Computed values

r2SCAN gives Ru substituting for Mo at the coincidence interface of tetragonal MoSi2(110) with β-Si3N4(0001) (one solute atom per 0.53 nm², matched at 3:1 surface cells, rotated by 29.9°, Si3N4 strained by 3.1% and 2.8%) (remark: not checked against measurements; an idealized interface, with no sites tried inside the Si3N4) an energy of the solute at its most stable segregation site minus that on a substitutional site in bulk MoSi2 of -2.40 eV.